According to r2SCAN with semicore states, a Zn atom (bonded to 4 O at 1.91 to 2.01 Å) in amorphous InGaZnO4 with a low mass density of 5.24 g cm⁻³ (pristine, quenched model 7) (remark: such values missed their lab check; a learned potential made the glass) has a C_Q(⁶⁷Zn) of 29.5 MHz.